Calculated properties

## gaseous Si(NsBu2), name: (di-sec-butylamido)silicon
binary-encounter-Bethe (BEB) theory on G0W0 levels//ωB97X-D3(BJ) results
remark: this method missed its lab check
maximum total electron-impact ionization cross section: 29.9 Å²

## gaseous SeH(iPr), name: hydrido(isopropyl)selenium
binary-encounter-Bethe (BEB) theory on Hartree-Fock orbitals with an ωB97M-V threshold results
remark: this method missed its lab check
maximum total electron-impact ionization cross section: 12.6 Å²

## gaseous B2Cl4, name: diboron tetrachloride
binary-encounter-Bethe (BEB) theory on Hartree-Fock orbitals with an ωB97M-V threshold results
remark: this method missed its lab check
maximum total electron-impact ionization cross section: 14.9 Å²

## gaseous La(NEtMe)2(OH), name: bis(ethylmethylamido)(hydroxo)lanthanum
binary-encounter-Bethe (BEB) theory on G0W0 levels//ωB97X-D3(BJ) results
remark: not checked against measurements
maximum total electron-impact ionization cross section: 32.7 Å²
incident electron energy at maximum ionization cross section: 72 eV

## gaseous SH(NMe2), name: (dimethylamido)hydridosulfur
binary-encounter-Bethe (BEB) theory on Hartree-Fock orbitals with an ωB97M-V threshold results
remark: this method missed its lab check
maximum total electron-impact ionization cross section: 11.6 Å²

## gaseous GaCl2Br, name: bromodichlorogallium
binary-encounter-Bethe (BEB) theory on Hartree-Fock orbitals with an ωB97M-V threshold results
remark: this method missed its lab check
maximum total electron-impact ionization cross section: 12.1 Å²

## gaseous Bi(vinyl), name: vinylbismuth
binary-encounter-Bethe (BEB) theory on G0W0 levels//ωB97X-D3(BJ) results
remark: this method missed its lab check
maximum total electron-impact ionization cross section: 10.8 Å²

## gaseous LaI2(OH), name: hydroxodiiodolanthanum
binary-encounter-Bethe (BEB) theory on G0W0 levels//ωB97X-D3(BJ) results
remark: not checked against measurements
maximum total electron-impact ionization cross section: 19.3 Å²
incident electron energy at maximum ionization cross section: 57 eV

## gaseous Mn(OH)(acac), name: (acetylacetonato)(hydroxo)manganese
binary-encounter-Bethe (BEB) theory on G0W0 levels//ωB97X-D3(BJ) results
remark: not checked against measurements
maximum total electron-impact ionization cross section: 21.3 Å²
incident electron energy at maximum ionization cross section: 86 eV

## gaseous Pd(hfac), name: (hexafluoroacetylacetonato)palladium
binary-encounter-Bethe (BEB) theory on G0W0 levels//ωB97X-D3(BJ) results
remark: not checked against measurements
maximum total electron-impact ionization cross section: 24.6 Å²
incident electron energy at maximum ionization cross section: 100 eV

## gaseous SiMe2(NHMe), name: dimethyl(methylamido)silicon
binary-encounter-Bethe (BEB) theory on G0W0 levels//ωB97X-D3(BJ) results
remark: this method missed its lab check
maximum total electron-impact ionization cross section: 16.1 Å²

## gaseous WF5(SMe), name: pentafluoro(methanethiolato)tungsten
binary-encounter-Bethe (BEB) theory on G0W0 levels//ωB97X-D3(BJ) results
remark: not checked against measurements
maximum total electron-impact ionization cross section: 16.1 Å²
incident electron energy at maximum ionization cross section: 96 eV

## gaseous NbFCl, name: chlorofluoroniobium
binary-encounter-Bethe (BEB) theory on G0W0 levels//ωB97X-D3(BJ) results
remark: not checked against measurements
maximum total electron-impact ionization cross section: 9.89 Å²
incident electron energy at maximum ionization cross section: 74 eV

## gaseous SiFCl2I, name: dichlorofluoroiodosilane
binary-encounter-Bethe (BEB) theory on G0W0 levels//ωB97X-D3(BJ) results
remark: this method missed its lab check
maximum total electron-impact ionization cross section: 14.8 Å²

## gaseous CdBr, name: cadmium monobromide
binary-encounter-Bethe (BEB) theory on Hartree-Fock orbitals with an ωB97M-V threshold results
remark: this method missed its lab check
maximum total electron-impact ionization cross section: 8.68 Å²

## gaseous NiCl2(tmeda), name: dichloro(tetramethylethylenediamine)nickel
binary-encounter-Bethe (BEB) theory on Hartree-Fock orbitals with an ωB97M-V threshold results
remark: not checked against measurements
maximum total electron-impact ionization cross section: 27.9 Å²
incident electron energy at maximum ionization cross section: 79 eV

## gaseous InMe(SH), name: methyl(sulfanyl)indium
binary-encounter-Bethe (BEB) theory on G0W0 levels//ωB97X-D3(BJ) results
remark: this method missed its lab check
maximum total electron-impact ionization cross section: 12.5 Å²

## gaseous ZnEt(NiPr2), name: (diisopropylamido)(ethyl)zinc
binary-encounter-Bethe (BEB) theory on G0W0 levels//ωB97X-D3(BJ) results
remark: this method missed its lab check
maximum total electron-impact ionization cross section: 29.1 Å²